DFT results

DFT-HSE06 run on CdAlAsSe (Pca21), carriers: holes finished: minimum vertical separation between the two highest valence bands near the VBM (HSE06) = 0.08 eV